DFT results

At the rev-vdW-DF2 level, the reaction NHN* → N2* + H* on N-terminated ε-TaN(10-11) shows a N–H distance in the transition state, breaking bond of 1.41 Å, a magnitude of the TS imaginary frequency with the slab atoms held fixed of 1631 cm⁻¹, a net adsorbate charge at the transition state from Bader analysis of -1.37 e and a zero-point energy contribution to the forward activation barrier of -0.14 eV.
At the rev-vdW-DF2 level, the reaction NH3* → NH2* + H* on Ru(0001) precovered with 1.3 dmbd per nm² (1.59 nm² cell, dmbd: 2,3-dimethylbutadiene) shows a N–H distance in the transition state, breaking bond of 1.56 Å, a magnitude of the TS imaginary frequency with the slab atoms held fixed of 1134 cm⁻¹, a net adsorbate charge at the transition state from Bader analysis of -0.29 e and a zero-point energy contribution to the forward activation barrier of -0.26 eV.